{"compound": "rutile SnO₂", "space_group": "P4₂/mnm", "system": "N_O-Hᵢ, charge 0, atom: Sn with 5 O at 2.06 to 2.08 Å and 1 N at 2.12 Å, 2.1 Å from the defect", "method": "PBEsol ΔSCF on r2SCAN geometries", "remark": "such values missed their lab check, which had only other elements", "Sn 3d core-electron binding energy shift (ΔCEBE) relative to the pristine lattice [eV]": -0.13}
{"compound": "fluorinated (111) facet of bixbyite-structured In₂O₃ carrying 3.4 bridging fluorine atoms per square nanometer, after taking up 4.5 HF per square nanometer", "system": "1.78 nm² surface cell", "method": "r2SCAN+rVV10", "remark": "a rebuilt layer, which a real surface needn't reach", "mean Bader charge per added fluorine atom bonded to 1 In [e]": -0.76, "mean F-In bond length for added F bonded to 1 In [angstrom]": 2.025}
{"compound": "e + GeCl₃(OAc) → Cl + GeCl₂(OAc)+ + 2e (dissociative ionization, gas phase)", "method": "r2SCAN-D4//ωB97X-D3(BJ)", "remark": "not checked against measurements", "thermochemical threshold at 0 K [eV]": 10.92}
{"compound": "diffusion of the Cu vacancy along the metastable form of the coincidence interface of Al-terminated θ-CuAl2(001) with N-terminated WC-type TaN(0001)", "system": "periodic interface cell with 3:15 surface cells, 15° between the lattices, TaN strain 0.1% × -3.7%", "method": "GGA-PBEsol", "remark": "the same calculation in r2SCAN missed its lab check; an idealized interface; the clean interface may be only metastable; a lower structure may exist", "defect segregation energy with respect to bulk CuAl₂ (negative = bound) [eV]": -0.89}